[DFT-PBE] Cs₃LuF₃Br₃ (space group R3m, rhombohedral), at 1 GPa: hole eff. mass (directional harmonic avg.) = 1.143 m_0
[optB88-vdW] Sc₂Sb₂S₃Se₃ (space group R3m, rhombohedral), at 1 GPa: hole eff. mass (directional harmonic avg.) = 0.955 m_0
[DFT-r2SCAN] Pb₃HfTiO₇ (space group I4mm, tetragonal): hole eff. mass (directional harmonic avg.) = 0.677 m_0
[DFT-PBE] ZnPbSSe (space group R3m, rhombohedral): hole eff. mass (directional harmonic avg.) = 0.487 m_0
[DFT-PBEsol] WMoO₆, ultrathin sheet, -2% biaxial strain in its plane: hole eff. mass (directional harmonic avg.) = 1.153 m_0, E_strain = 11.61 meV/atom, average in-plane stress σ2D (+ tensile, − compressive) = -5.161 N/m
[PW91] KScTi₂O₆ (space group Amm2, orthorhombic): hole eff. mass (directional harmonic avg.) = 1.614 m_0
[DFT-PBEsol] MgZn₂In₂O₆ (space group R3m, rhombohedral), +2.4% biaxial strain in the (0001) plane, other dimensions held (remark: doubtful): hole eff. mass (directional harmonic avg.) = 1.269 m_0
[rVV10] MoWTe₄ (space group P6̄m2, hexagonal) (remark: doubtful): hole eff. mass (directional harmonic avg.) = 1.380 m_0
[PBE+D3] Mg2CdZnO4 (space group Cm) (remark: doubtful): hole eff. mass (directional harmonic avg.) = 0.712 m_0
[DFT (LDA)] CoSbS (space group P2₁3, cubic), -1% uniaxial strain along [001] (remark: doubtful): hole eff. mass (directional harmonic avg.) = 0.542 m_0
[GLLB-SC] Sc₂Ge₂Te₅ (space group P3̄m1, trigonal): hole eff. mass (directional harmonic avg.) = 0.539 m_0
[DFT-PBE] InGaPAs (space group Pmn21) (remark: doubtful: the gap is so narrow that the bands may be inverted): hole eff. mass (directional harmonic avg.) = 0.057 m_0
[DFT-PBEsol] Ba3B2As4 (space group P212121), -1% biaxial strain in the (010) plane: hole eff. mass (directional harmonic avg.) = 1.375 m_0, E_strain = 0.929 meV/atom, average of the two in-plane principal stresses (tension taken as positive) = -0.502 GPa
[DFT-PBE] Ge₃Si₃N₈ (space group Pm, monoclinic), -2% biaxial strain in the (001) plane (remark: doubtful): hole eff. mass (directional harmonic avg.) = 9.224 m_0
[LAK] Ge3SiO8 (space group C2/m), +2% uniaxial strain along [001]: hole eff. mass (directional harmonic avg.) = 1.374 m_0, E_strain = 2.616 meV/atom, uniaxial stress σ (positive in tension) = 5.205 GPa
[DFT-PBEsol] Sr₂TiPbO₆ (space group Fm3̄m, cubic) (remark: doubtful): hole eff. mass (directional harmonic avg.) = 1.118 m_0
[DFT-PBE] Sc3In2N5 (space group R-3m), +3% biaxial strain in the (0001) plane: hole eff. mass (directional harmonic avg.) = 0.606 m_0
[DFT-PBEsol] TaSbO5 (space group Amm2), -1.6% uniaxial strain along [010]: hole eff. mass (directional harmonic avg.) = 1.998 m_0, E_strain = 2.983 meV/atom, uniaxial stress σ (positive in tension) = -4.101 GPa
[DFT-PBE] Tl2YAuCl6 (space group Fm-3m): hole eff. mass (directional harmonic avg.) = 0.852 m_0
[DFT-PBE] SrZnTe₂ (space group P3m1, trigonal), at 0.5 GPa: hole eff. mass (directional harmonic avg.) = 0.625 m_0
[GFN1-xTB (tight binding)] SiC (space group P3m1, trigonal), at 1.5 GPa: hole eff. mass (directional harmonic avg.) = 0.925 m_0; vs measured: SiC (alpha, wurtzite, P63mc) at ambient pressure: hole mass = 1 m_e (300 K)
[DFT-PBE] Sc₃AlO₆ (space group Cm, monoclinic): hole eff. mass (directional harmonic avg.) = 2.551 m_0
[DFT-PBE] YIn2Al2N5 (space group Cm), +2% uniaxial strain along [010], other dimensions held: hole eff. mass (directional harmonic avg.) = 1.877 m_0, E_strain = 3.830 meV/atom, uniaxial stress σ (positive in tension) = 4.567 GPa
[DFT (LDA)] paraelectric LiNbO₃ (space group R3̄c, rhombohedral), at 1.5 GPa (remark: doubtful): hole eff. mass (directional harmonic avg.) = 1.727 m_0